First-principles data

crystal  space group  method  shear modulus (Hill average) [GPa]  Young's modulus (Hill average) [GPa]  elastic constant C11 [GPa]  elastic constant C12 [GPa]  elastic constant C13 [GPa]  elastic constant C33 [GPa]
Cd3Zn2S4Se  R3m  MACE-MPA-0 (machine-learned potential)  16.93  45.78  77.85  36.73  34.43  99.09